Simulation summary

transition-state theory on r²SCAN+rVV10 predicts that a single Ir adatom on a 1.5% biaxially compressed Ir(111) surface (remark: not checked against measurements) has a rate per path of hopping in the easiest direction (25 °C) of 1.7e+07 s⁻¹, a rate per path of hopping in the easiest direction (100 °C) of 1.8e+08 s⁻¹, a rate per path of hopping in the easiest direction (250 °C) of 2.5e+09 s⁻¹ and a rate per path of hopping in the easiest direction (400 °C) of 1.1e+10 s⁻¹.

r²SCAN+rVV10 on rev-vdW-DF2 geometries gives an ordered monolayer of the thiol C11H24OS (R-SH → RS* + H*, R = 11-hydroxyundecyl, H* on a surface anion) on clean monoclinic HfO2(-111) (remark: this kind of calculation missed its lab check; at one density or more, protons moved, so the layer isn't quite the equation's product) a packing density with the lowest energy per molecule (out of 2.29 and 4.58) of 2.29 molecules/nm².

RPBE//r²SCAN+rVV10 gives the reaction Si3H8(g) → SiH(SiH3)2* + H* (dissociative adsorption) at the two atoms of one dimer (bare Si and bare Si) on Si(001)-(2×1):H surface, apart from the reacting sites (surface supercell of 2.36 nm²) (remark: r2SCAN+rVV10 missed its lab check on barriers) an activation barrier (from the adsorbed state) of 0.17 eV, a transition-state energy (relative to the separated reactants) of 0.36 eV, a reverse barrier of 2.05 eV and an overall barrier (largest rise from any state to a later one) of 0.36 eV.

HSE06-D3(BJ)//r²SCAN+rVV10 predicts that the reaction RuO4 → RuO4* (in which the surface's N-Si bond parts) on amorphous Si3N4 slab terminated by F (4.3 per nm²) and NH (4.3 per nm²) (supercell area of 1.16 nm²) (remark: r2SCAN+rVV10 missed its lab check on barriers; its edge-sharing tetrahedra may be unusually reactive; its electronic state is in doubt; one patch of a glass that a learned potential made; the slab has a lower form) has an activation barrier (from the adsorbed state) of 1.42 eV and a transition-state energy (relative to the separated reactants) of 0.79 eV.

rev-vdW-DF2 predicts that Rh(acac)3 adsorbed on Rh(111) precovered with 3.8 NH per nm² (1.57 nm² cell, acac: acetylacetonate) has a shortest bond from adsorbate C to surface Rh of 2.15 Å, a shortest bond from adsorbate O to surface Rh of 2.04 Å, a longest C-C bond length within the adsorbate of 1.52 Å, a longest Rh-O bond length within the adsorbate of 2.07 Å and a longest C-O bond length within the adsorbate of 1.41 Å.

r²SCAN + spin-orbit coupling + Boltzmann transport with a constant mean free path predicts that orthorhombic Au1 Ca1 In1 (Pnma) (r2SCAN-relaxed structure, b < a < c) (remark: the same calculation in r2SCAN missed its lab check) has an ordinary weak-field Hall coefficient at 295 K (negative if electron-like) (field along a) of 0.064 ×10⁻¹⁰ m³/C, an ordinary weak-field Hall coefficient at 295 K (negative if electron-like) (field along b) of -7.69 ×10⁻¹⁰ m³/C, an ordinary weak-field Hall coefficient at 295 K (negative if electron-like) (field along c) of -4.91 ×10⁻¹⁰ m³/C and an ordinary weak-field Hall coefficient at 295 K (negative if electron-like) (averaged over directions) of -4.18 ×10⁻¹⁰ m³/C.

DFT-r2SCAN gives an O atom (bonded to 3 In and 1 Zn; 3.23 Å from the defect) at interstitial H (charge -1; as a hydroxyl; nearest metals In at 2.6 Å, In at 2.6 Å, Zn at 2.7 Å, Zn at 2.8 Å and Zn at 3.0 Å) in a-InGaZnO (In:Ga:Zn = 2:1:2) (remark: such values missed their lab check; a learned potential made the glass; it may ionize in a larger cell; metals trap two of the electrons, and in HSE06 such forms are almost never as stable as charge +1; includes a lasting rearrangement of the glass) a quadrupole coupling C_Q of ¹⁷O of 3.56 MHz and a field-gradient asymmetry η of 0.28.

r²SCAN+rVV10 + transition-state theory with a kT/h prefactor predicts that threefold-coordinated Si atom bonded to two Si and one O, close to the interface of HfO2/SiO2 on Si(001) (0.6 Å into the Si from interface 1, the upper (001) face of Si against SiO2, total charge 0, reaction: Si-H + HCl → Si-Cl + H2) (remark: one path at one site in one model; the products have a lower arrangement; not checked against measurements) has a log10 of the zero-point-corrected reverse rate per second (at 125 °C) of -12.5 and a log10 of the zero-point-corrected reverse rate per second (at 400 °C) of -1.9.

ωB97M(2)//PBE0-D3(BJ) gives the gas-phase reaction GeH3(OH) → GeH3 + OH (remark: not checked against measurements) a bond dissociation enthalpy at 298 K of 420.5 kJ/mol.

DFT-r2SCAN predicts that a Zn atom (bonded to 3 O; 3.61 Å from the defect) at an O vacancy holding one H (charge +1; as H on metal; the missing O was bonded to 2 In and 1 Ga; nearest metals Ga at 1.9 Å, In at 2.4 Å, In at 2.9 Å, Zn at 3.3 Å and Zn at 4.0 Å) in amorphous InGaZnO4 of low density (4.75 g/cm³) (remark: such values missed their lab check; a learned potential made the glass) has a quadrupole coupling C_Q of ⁶⁷Zn of 48.2 MHz and a field-gradient asymmetry η of 0.10.

a collision-limit estimate on PBE0-D3(BJ) gives the gas-phase reaction Mo(OMe)4 → Mo(OMe)3 + OMe (remark: not checked against measurements; a ground state's spin is unsure) a log10 of an upper bound on the high-pressure rate constant in s⁻¹ (200 °C) of -11.6, a log10 of an upper bound on the high-pressure rate constant in s⁻¹ (300 °C) of -6.1 and a log10 of an upper bound on the high-pressure rate constant in s⁻¹ (400 °C) of -2.3.

HSE06 on r²SCAN+rVV10 geometries predicts that a Pca2_1 ZrO2 (001) slab in vacuum (4 cation layers) (polar direction c, 27 Å² surface cell with 1 H⁺ attached to the negative face and 1 OH⁻ to the positive face) (remark: this method missed its lab check; sensitive to the arrangement of H; the k-mesh can miss a band edge) has an ionisation energy (from the bulk band edge, polarization's positive face) of 7.61 eV and an ionisation energy (from the bulk band edge, polarization's negative face) of 7.67 eV.

RPBE gives CoSn-type RhPb (remark: the lattice has imaginary phonons at 295 K in one or more functionals) a lattice constant a of 5.7999 Å and a lattice constant c of 4.5582 Å. In the lab, RhPb (P6/mmm) shows a = 5.678, c = 4.428 Å (CoSn type, X-ray diffraction).

RPBE on rescaled r²SCAN geometries predicts that a free-standing 0.47 nm diameter [110] nanowire of TiAl (P4/mmm) (indices of the four-atom cell, 3 atoms per repeat, as Al2Ti) (remark: not checked against measurements; the relaxation wasn't fully converged) has an excess energy over the bulk crystal (0 K, surplus atoms referred to Al metal) of 1.449 eV/atom and an excess energy per nominal surface area (0 K, surplus atoms referred to Al metal) of 1.65 J/m².

r²SCAN+rVV10 predicts that the reaction [C4H7O]* + HfCp(NMe2)3 → NMe2* + [C4H7O]Hf(C5H5)(NMe2)2* (HfCp(NMe2)3 = (cyclopentadienyl)tris(dimethylamido)hafnium) at a full inhibitor layer of butanal (bound by butanal → C4H7O* + ½ H2; 3.8 per nm²) on clean Ru(0001) (supercell area of 1.57 nm²) (remark: not checked against measurements; an unconfirmed saddle) has a transition-state energy (relative to the separated reactants) of 1.79 eV and an activation barrier (from the adsorbed state) of 2.56 eV.

r²SCAN-D4//PBE0-D3(BJ) gives the gas-phase reaction GeMe2Cl2 → GeMeCl2 + Me a bond dissociation enthalpy at 298 K of 303.3 kJ/mol.

RPBE//rev-vdW-DF2 predicts that ScCl on Al/Sc-terminated Al3Sc(111) with 12.1 preadsorbed N atoms/nm² (A = 1.16 nm²) (remark: the same calculation in rev-vdW-DF2 missed its lab check on clean surfaces; the surface itself rearranges; the layer has a lower arrangement that the search missed; may include a further rebuilding of the surface) has a formation energy (against Sc(s), HCl(g) and H2(g)) of -4.87 eV and a change in adsorption energy from the clean surface (positive if weaker) of -2.90 eV.

HSE06 on r²SCAN geometries gives a Zn atom (bonded to 4 O; 2.77 Å from the defect) at an O vacancy holding one H (charge +1; as H on metal; the missing O was bonded to 2 In and 2 Zn; nearest metals In at 1.9 Å, Zn at 2.5 Å, In at 2.6 Å, Zn at 3.0 Å and Zn at 3.4 Å) in a-InGaZnO (In:Ga:Zn = 1:1:2) (remark: such values missed their lab check; a learned potential made the glass) a quadrupole coupling C_Q of ⁶⁷Zn of -33.9 MHz.

DFT-r2SCAN predicts that a Ga atom (bonded to 4 O and 1 H; to 4 O without the defect; 1.66 Å from the defect) at interstitial H (charge -1; as H on metal; nearest metals Ga at 1.6 Å, Ga at 1.7 Å, Ga at 2.9 Å, Ga at 3.1 Å and Ga at 3.2 Å) in amorphous In-Ga-Zn oxide (In:Ga:Zn = 1:4:1) (remark: such values missed their lab check; a learned potential made the glass; usually not the lowest form at this charge) has a quadrupole coupling C_Q of ⁷¹Ga of 15.9 MHz and a field-gradient asymmetry η of 0.17.

r²SCAN+rVV10 gives Al0.67Sc0.33N, layered hexagonal, buckling suppressed by constraint, Lu dopant on 16.7% of cation sites (relaxed lattice parameters and positions (zero stress), one Al24Sc16Lu8N48 SQS, no configurational averaging) an effective coordination number of Al of 4.3, a mean bond length of Al of 1.987 Å, an effective coordination number of Sc of 4.8, a mean bond length of Sc of 2.133 Å, an effective coordination number of Lu of 4.9 and a mean bond length of Lu of 2.202 Å.

scalar-relativistic r²SCAN predicts that a free pair of neutral helium and beryllium atoms (lowest-energy state found, separate α and β spatial orbitals) has an expectation value of S² (2 Å apart) of 0.00, an expectation value of S² (2.2 Å apart) of 0.00, an expectation value of S² (2.4 Å apart) of 0.00, an expectation value of S² (2.6 Å apart) of 0.00, an expectation value of S² (2.8 Å apart) of 0.00 and an expectation value of S² (3 Å apart) of 0.00.

LAK on r²SCAN geometries predicts that an O atom (bonded to 2 In and 2 Ga; 3.49 Å from the defect) at an O vacancy (charge 0; the missing O was bonded to 3 In; nearest metals In at 1.9 Å, In at 1.9 Å, In at 2.0 Å, Ga at 3.5 Å and In at 3.8 Å) in a-InGaZnO (In:Ga:Zn = 3:1:1) (remark: such values missed their lab check; a learned potential made the glass) has a quadrupole coupling C_Q of ¹⁷O of 4.00 MHz.

r²SCAN+rVV10 with HSE06 band edges predicts that a F substitutional on Se in γ-InSe (R3m) (substitutional site 3a, coordination number 3 with In ligands, mean bond length at the site 2.65 Å) (remark: this method missed its lab check on levels) has a zero phonon line (hole capture at charge -1) of 0.78 eV, a relaxation energy (hole capture at charge -1) of 0.30 eV, a mean phonon energy (hole capture at charge -1) of 15 meV, a lower bound on the Huang Rhys factor (hole capture at charge -1) of 19.2, a classical barrier to nonradiative capture (hole capture at charge -1) of 0.20 eV and an emission width at 300 K (hole capture at charge -1) of 0.30 eV.

DFT-PBEsol predicts that the (02-21) twin boundary in corundum Al2O3 (remark: not checked against measurements) has a grain boundary energy of 1.692 J/m².

HSE06//r²SCAN+rVV10 predicts that the reaction OH(surface) + HCl(g) → Cl(surface) + H2O(g) on (010)-oriented β-Ga2O3 with a hydroxylated surface (5.8 terminal and 5.8 bridging OH/nm² before exchange) on which chlorine has displaced 5.8 OH/nm² (cell area 1.37 nm²) (remark: not checked against measurements) has a mean reaction energy (from zero up to this coverage) of -0.35 eV and a mean reaction energy (from 2.9 per nm² up to this coverage) of -0.12 eV.

transition-state theory on HSE06-D3(BJ)//r²SCAN+rVV10 gives the reaction O-[C4H12NSi]* + MoF6 → O-MoF5* + [C4H12NSi]F at a full inhibitor layer of bis(dimethylamino)dimethylsilane (bound by SiMe2(NMe2)2 + H* → SiC4H12N* + C2H7N; 2.1 per nm²), less one molecule per cell, on amorphous SiO2 with 4.1 OH per nm² (1.45 nm² cell, gas at 10 Pa) (remark: not checked against measurements; its electronic state is in doubt; one patch of a glass that a learned potential made; the reference layer relaxed to a lower form; the slab has a lower form; with estimated vibrations) a log10 of the rate constant of the reaction from the adsorbed state in s⁻¹ (400 °C) of -4.0.

r²SCAN with semicore states gives a Zn atom (bonded to 4 O at 1.98 to 2.08 Å) in amorphous In-Ga-Zn oxide (In:Ga:Zn = 1:1:4) (defect-free, quenched sample 1) (remark: such values missed their lab check; a learned potential made the glass) a quadrupole coupling C_Q of ⁶⁷Zn of 38.6 MHz.

DFT-HSE06 gives F-substituted O site in an a-HfO2 layer stack contacted by TiN(001) electrodes (interface #1, 2.0 Å from the electrode's outermost atomic layer, first shell of 2 Hf and 1 Ti, 8.6×10¹³/cm²) (remark: one site in one model; not checked against measurements) a formation energy at the electrode's Fermi level (against F2 molecules and O2 molecules) of 0.57 eV.

ωB97X-D3(BJ) gives the encounter complex of Ni(CO)3 and SiH2Cl2 en route to the oxidative-addition product Ni(SiH2Cl)Cl(CO)3 in the gas phase (spin singlet) a Si-Cl distance (bond that the reaction breaks) of 2.07 Å, a Si-Cl Mayer bond order (bond that the reaction breaks) of 1.12, a Ni-Si distance (bond that the reaction forms) of 2.32 Å, a Ni-Si Mayer bond order (bond that the reaction forms) of 0.59, a Ni-Cl distance (bond that the reaction forms) of 3.37 Å and a Ni-Cl Mayer bond order (bond that the reaction forms) of 0.04.

DFT-r2SCAN predicts that hexagonal Lu5 Si3 (P63/mcm) (r2SCAN-relaxed structure) has a product ρλ of resistivity and mean free path (constant mean free path, along a) of 38.7 ×10⁻¹⁶ Ω m², a product ρλ of resistivity and mean free path (constant mean free path, along c) of 30.4 ×10⁻¹⁶ Ω m² and a product ρλ of resistivity and mean free path (constant mean free path, from the conductivity's mean over directions) of 35.5 ×10⁻¹⁶ Ω m².

DFT-r2SCAN gives a Be substitutional on Ga in zinc-blende GaAs (F-43m) (charge -1, Td symmetry, local vibrational mode: the only one, 3-fold degenerate) a harmonic wavenumber of 468 cm-1 and a harmonic wavenumber (64-site cell, one k-point) of 469 cm-1.

B2GP-PLYP-D3(BJ)//ωB97X-D3(BJ) predicts that e + MoClBr → Br + MoCl+ + 2e (dissociative ionization, gas phase) (remark: not checked against measurements) has a thermochemical threshold energy at 0 K of 11.43 eV.